First-principles data

Within r2SCAN with semicore states, an In atom (bonded to 4 O at 1.99 to 2.12 Å) in amorphous indium gallium zinc oxide with an atomic ratio of In:Ga:Zn = 2:2:1 (defect-free, quenched sample 8) (remark: such values missed their lab check, which had only other elements; a learned potential made the glass; the sign means little, as η is near 1) is found to have a ¹¹⁵In C_Q of -368 MHz.
Tricarbonyl(2,3-dimethylbutadiene)ruthenium adsorbed on a full inhibitor layer of butylphosphonic acid (bound by BuPO3H2 → PC4H10O3* + ½ H2; 5.4 per nm²) on bare (111) face of copper (1.48 nm² cell) was studied in rev-vdW-DF2//r2SCAN+rVV10 (remark: not checked against measurements), where its energy change on adsorption of the intact molecule (negative if bound) equals -0.39 eV.
Within PBEsol + SOC + Landauer transport, the Σ19 (331)[1-10] symmetric tilt grain boundary in CsCl-type IrAl (remark: the same calculation in r2SCAN missed its lab check on pure metals' clean boundaries; may not be converged) is found to have a specific resistance (resistance × area) of 8.43 fΩ m², a R̄ of 72.1 % and a ballistic Landauer conductance per unit area of 0.08554 ×10¹⁵ S/m².
Within r²SCAN, an In atom (bonded to 5 O; 3.61 Å from the defect) at an O vacancy holding two H (charge 0; as two H on metals; the missing O was bonded to 1 In and 3 Zn; nearest metals Zn at 1.9 Å, Zn at 1.9 Å, In at 2.1 Å, Zn at 2.2 Å and In at 3.6 Å) in amorphous indium gallium zinc oxide with an atomic ratio of In:Ga:Zn = 5:1:6 (remark: not checked against measurements; a learned potential made the glass; with the core hole its sign may differ) is found to have an In 1s binding energy shift without final-state effects, relative to the In average in the defect-free film of 0.37 eV and an initial-state contribution to the In 1s binding energy shift, referenced to the same atom with no defect present of 0.08 eV.
A Ga atom (bonded to 4 O at 1.83 to 1.85 Å) in am-InGaZnO$_4$ (defect-free, quenched sample 2) was studied in HSE06 on r2SCAN geometries (remark: such values missed their lab check; a learned potential made the glass), where its ⁷¹Ga QCC (C_Q) equals -12.1 MHz.
the F-transfer step from adsorbed CH$_3$F to the Mo(321) surface, CH$_3$F* → CH$_3$* + F* was studied in harmonic transition-state theory on rev-vdW-DF2 (remark: this method missed its lab check on barriers), where its log10(k$_f$/s⁻¹) at 200 °C equals 8.6, its log10(k$_f$/s⁻¹) at 300 °C equals 9.1, its log10(k$_f$/s⁻¹) at 400 °C equals 9.4, its log10(k$_{rev}$/s⁻¹) at 300 °C, per site at unit coverages equals -16.1 and its log10 of the reactive sticking coefficient at 300 °C equals -1.7.
the gas-phase reaction Ru(C2H5)Cp(CO)2 + SiH(OSiH3)3 → RuHCp(CO)2 + Si(OSiH3)3(CH2CH3) (second reactant: a molecular model of a hydride; surface modeled: silica) was studied in r2SCAN-D4//ωB97X-D3(BJ) (remark: not checked against measurements; DFT didn't confirm the whole path; part of the path wasn't followed, so the barrier may be higher), where its enthalpy change from the separated reactants to the singlet activated complex at 298 K equals 162.9 kJ/mol.
Within r2SCAN+rVV10, a shorted capacitor of tetragonal (P4mm) PbTiO3 (001) between Pd(001) electrodes (17 cation planes thick, ending in PbO, fcc Pd strained to fit the film, abrupt single-domain model, at the interface that the polarization points toward) (remark: not checked against measurements) is found to have an interfacial Pb–Pd contact density (Pb in the film, Pd in the electrode) of 6.6 per nm², a minimum Pb(film)–Pd(electrode) interatomic distance d$_{min}$ of 2.60 Å and an average contact length d$_{avg}$ from lead in the film to palladium in the electrode of 2.60 Å.